1. HfTiPt4Zn2 (P4/mmm), (112) surface: GGA-PBEsol specific surface energy 1.74 J m⁻²
2. La$_3$RuN$_5$(110) slab (I4/mcm, tetragonal): r2SCAN+rVV10 specific surface energy 1.31 J m⁻²
3. LiSrSb(101) slab (Pnma, orthorhombic): r2SCAN+rVV10 specific surface energy 0.77 J m⁻²
4. CdGe$_8$S(0001) slab (R3m, rhombohedral): r²SCAN (remark: may be polar) specific surface energy 0.80 J m⁻²
5. NaBa$_3$O$_2$(103) slab (Pmmn, orthorhombic): r²SCAN specific surface energy 0.19 J m⁻²
6. BaAg9 (C2/m), (10-2) surface: GGA-PBEsol (remark: perhaps lowered by a distortion) specific surface energy 0.78 J m⁻²
7. Hf$_5$ON$_4$(100) slab (I4/m, tetragonal): r²SCAN specific surface energy 1.88 J m⁻²
8. ZnB2Se4 (I-42m), (103) surface: r2SCAN+rVV10 specific surface energy 0.40 J m⁻²
9. Ac2O3 (C2/m), (40-3) surface: GGA-PBEsol specific surface energy 0.70 J m⁻²
10. PtSnO$_4$(100) slab (I4$_1$md, tetragonal): r²SCAN specific surface energy 1.47 J m⁻²
11. BeNb$_2$SiO$_8$(100) slab (I$\bar{4}$m2, tetragonal): r²SCAN specific surface energy 0.98 J m⁻²
12. MgCdSn2P4 (I-4), (121) surface: r2SCAN+rVV10 specific surface energy 0.95 J m⁻²